OH-terminated amorphous Al2O3 (7.2 OH nm⁻²), full inhibitor layer of 2,2,6,6-tetramethyl-3,5-heptanedione (enol) (bound by Hthd + OH* → C11H19O2* + H2O), surface cell area 1.11 nm², 1.8 molecules nm⁻² by HSE06-D3(BJ)//r2SCAN+rVV10 (remark: r2SCAN+rVV10 missed its lab check on layers' densities and losses; one patch of a glass that a learned potential made; the slab has a lower form) -> reaction energy per molecule, averaged over the layer -0.94 eV, reaction energy for refilling the vacancy left by the most weakly bound molecule -0.90 eV
OH-terminated amorphous HfO2 (6.7 OH nm⁻²), full inhibitor layer of phenylphosphonic acid (bound by PhPO3H2 + OH* → PC6H5O3* + H* + H2O), surface cell area 1.19 nm², 3.3 molecules nm⁻² by HSE06-D3(BJ)//r2SCAN+rVV10 (remark: r2SCAN+rVV10 missed its lab check on layers' densities and losses; one patch of a glass that a learned potential made; the first product reacted further) -> reaction energy per molecule, averaged over the layer -1.95 eV, reaction energy for refilling the vacancy left by the most weakly bound molecule -1.20 eV
bare Cu(111), full inhibitor layer of HCOOH (bound by HCOOH → CHO2* + ½ H2), 1.48 nm² cell, 6.7 molecules per nm² by optB88-vdW//r2SCAN+rVV10 (remark: r2SCAN+rVV10 missed its lab check on layers' densities and losses) -> reaction energy per molecule, averaged over the layer -0.61 eV, reaction energy for refilling the vacancy left by the most weakly bound molecule -0.58 eV
clean Ru(0001), full inhibitor layer of hexafluoroacetylacetone (enol) (bound by Hhfac → C5HO2F6* + ½ H2), surface cell area 1.57 nm², 2.5 molecules nm⁻² by r2SCAN+rVV10 (remark: this method missed its lab check on layers' densities and losses) -> reaction energy per molecule, averaged over the layer -2.23 eV, reaction energy for refilling the vacancy left by the most weakly bound molecule -1.80 eV